We ran DFT-PBEsol on Ba2CaAs2 [Ibam, #72] and found that its conduction-band effective mass is 0.26 m₀.

We ran DFT-HSE06 on Ni2AgS4 [P2/m] (-0.8% biaxial strain in the (001) plane) and found that its calculated electronic band gap is 0.00 eV.

We ran DFT-HSE06 on HfZr4Se5Te5 [P3m1, #156] (+1.5% [1-100] uniaxial strain) and found that its calculated electronic band gap is 0.00 eV.

We ran PBEsol+D3(BJ) on NaCl3 [R-3m, #166] and found that its volume is 27.2 Å3/atom.

When TaNb3Co4P4 [Pm] (at 9 GPa) is calculated with M11-L, the density of electronic states g(E) within roughly 0.4 eV on either side of the Fermi level is 0.637 states/eV per atom.

We ran DFT-PBEsol on MnNbZn4 [F-43m, #216] (in the unit cell of TiNbZn4) and found that its net magnetic moment μ is 0.10 μ_B/atom.

When Li2TiI6 [P-31m, #162] is calculated with r2SCAN-L, the calculated electronic band gap is 1.04 eV.

When PtAgSn6 [R-3] is calculated with DFT (LDA), the density of electronic states g(E) within roughly 0.2 eV on either side of the Fermi level is 0.453 states/eV per atom.

We ran r2SCAN+D3(BJ) on V2SnPt2S10 [Cm, #8] and found that its density of electronic states g(E) within roughly 0.4 eV on either side of the Fermi level is 0.305 states/eV per atom, its electron spin polarization in an energy window around E_F is 55.71 % and its largest atomic spin magnetic moment is 1.215 μB.

When NbCr3C2N2 [C2/m] is calculated with PET-OMat-S (machine-learned potential), the E_form is -0.29 eV atom⁻¹.

When FeGa4Al [I4/mcm, #140] is calculated with TASK, the density of electronic states g(E) within roughly 0.4 eV on either side of the Fermi level is 0.363 states/eV per atom, the electron spin polarization in an energy window around E_F is -38.06 % and the largest atomic spin magnetic moment is 1.836 μB.

When C10H14O4Pt [P-1, #2] is calculated with DD-RSH-CAM, the calculated electronic band gap is 5.61 eV.